| Formula | Symmetry | System | Functional | Average distance from each atom to its closest neighbor [Å] | Minimum first-shell coordination distance d_min of Al [Å] | Longest Al bond length in the first coordination shell [Å] |
|---|---|---|---|---|---|---|
| Ga5AlN3Sb3 | Pm | +2% biaxial strain in the (010) plane, other dimensions held | DFT (PBE) | 2.185 | 1.846 | 1.975 |